| Compound | System | Functional | Remark | Result |
|---|---|---|---|---|
| pristine (001) facet of monoclinic-phase HfO2 | ordered monolayer of the phosphonic acid C12H11O3P (R-PO(OH)2 → RPO3H* + H*, R = biphenyl-4-yl, H* on a surface anion), 2.53 × 10¹⁴ molecules/cm², 2 per cell | r2SCAN+rVV10 on rev-vdW-DF2 geometries | not checked against measurements; protons moved, so the layer isn't quite the equation's product; includes a rearrangement of the surface | grafting energy per molecule from the vapour onto the ungrafted surface (favourable when negative) -4.76 eV |
| unmodified TiN (100) surface | ordered monolayer of the phosphonic acid C11H25O3P (R-PO(OH)2 → RPO3H* + ½ H2, R = undecyl), 3.74 × 10¹⁴ molecules/cm², 1 per cell | r2SCAN+rVV10 on rev-vdW-DF2 geometries | not checked against measurements | grafting energy per molecule from the vapour onto the ungrafted surface (favourable when negative) -4.23 eV; work function of the bare surface 2.80 eV |
| bare α-Al2O3(0001) | ordered monolayer of the phosphonic acid C6H7O3P (R-PO(OH)2 → RPO3H* + H*, R = phenyl, H* on a surface anion), 3.41 molecules per nm², 2 per cell | rev-vdW-DF2 | not checked against measurements; protons moved, so the layer isn't quite the equation's product; includes a rearrangement of the surface | grafting energy per molecule from the vapour onto the ungrafted surface (favourable when negative) -3.95 eV; area-normalised energy of reaction between the uncoated substrate and the vapour (negative when exothermic) -13.5 eV/nm² |
| bare (111)-oriented gold surface | ordered monolayer of the phosphonic acid C18H39O3P (R-PO(OH)2 → RPO3H* + ½ H2, R = octadecyl), 3.92 × 10¹⁴ molecules/cm², 2 per cell | optB88-vdW on rev-vdW-DF2 geometries | not checked against measurements; without the herringbone reconstruction | grafting energy per molecule from the vapour onto the ungrafted surface (favourable when negative) -2.58 eV |
| bare (111)-oriented copper surface | ordered monolayer of the thiol C7H8S (R-SH → RS* + ½ H2, R = benzyl), 4.55 × 10¹⁴ molecules/cm², 2 per cell | BEEF-vdW on rev-vdW-DF2 geometries | not checked against measurements; without the metal adatoms that real thiolates bind | grafting energy per molecule from the vapour onto the ungrafted surface (favourable when negative) -1.13 eV |
| bare wurtzite ZnO(10-10) | ordered monolayer of the thiol C10H5F17S (R-SH → RS* + H*, R = 1H,1H,2H,2H-perfluorodecyl, H* on a surface anion), 1.99 × 10¹⁴ molecules/cm², 1 per cell | rev-vdW-DF2 | not checked against measurements | grafting energy per molecule from the vapour onto the ungrafted surface (favourable when negative) -2.57 eV; area-normalised energy of reaction between the uncoated substrate and the vapour (negative when exothermic) -5.1 eV/nm² |
| bare (0001)-oriented ruthenium surface | ordered monolayer of the alcohol C4H10O (R-OH → RO* + ½ H2, R = butyl), 3.97 × 10¹⁴ molecules/cm², 1 per cell | rev-vdW-DF2 | not checked against measurements | grafting energy per molecule from the vapour onto the ungrafted surface (favourable when negative) -1.05 eV; area-normalised energy of reaction between the uncoated substrate and the vapour (negative when exothermic) -4.2 eV/nm²; work function of the bare surface 5.36 eV |
| pristine (-111) facet of monoclinic-phase ZrO2 | ordered monolayer of the amine C12H27N (R-NH2 → RNH2*, R = dodecyl), 2.25 × 10¹⁴ molecules/cm², 1 per cell | r2SCAN+rVV10 on rev-vdW-DF2 geometries | not checked against measurements | grafting energy per molecule from the vapour onto the ungrafted surface (favourable when negative) -2.35 eV |
| bare (110)-oriented molybdenum surface | ordered monolayer of the thiol C18H38S (R-SH → RS* + ½ H2, R = octadecyl), 4.09 × 10¹⁴ molecules/cm², 2 per cell | r2SCAN+rVV10 on rev-vdW-DF2 geometries | not checked against measurements | grafting energy per molecule from the vapour onto the ungrafted surface (favourable when negative) -4.13 eV; work function of the bare surface 4.77 eV |
| α-quartz SiO2(0001) slab with a geminal hydroxyl coverage of 9.7 OH/nm² | ordered monolayer of the aminosilane C14H16F17NSi (O-H* + R-SiMe2(NMe2) → O-SiMe2R* + HNMe2, R = 1H,1H,2H,2H-perfluorodecyl), 2.44 × 10¹⁴ molecules/cm², 2 per cell | rev-vdW-DF2 | not checked against measurements | grafting energy per molecule from the vapour onto the ungrafted surface (favourable when negative) -1.03 eV; area-normalised energy of reaction between the uncoated substrate and the vapour (negative when exothermic) -2.5 eV/nm² |
| bare W(110) | ordered monolayer of the carboxylic acid C12H24O3 (R-COOH → RCOO* + ½ H2, R = 11-hydroxyundecyl), 4.04 molecules per nm², 2 per cell | BEEF-vdW on rev-vdW-DF2 geometries | not checked against measurements | grafting energy per molecule from the vapour onto the ungrafted surface (favourable when negative) -2.46 eV; work function of the bare surface 5.05 eV |
| bare rutile TiO2(110) | ordered monolayer of the thiol C4H10S (R-SH → RS* + H*, R = butyl, H* on a surface anion), 3.49 × 10¹⁴ molecules/cm², 2 per cell | BEEF-vdW on rev-vdW-DF2 geometries | not checked against measurements; sensitive to the slab's thickness; protons moved, so the layer isn't quite the equation's product | grafting energy per molecule from the vapour onto the ungrafted surface (favourable when negative) -0.73 eV |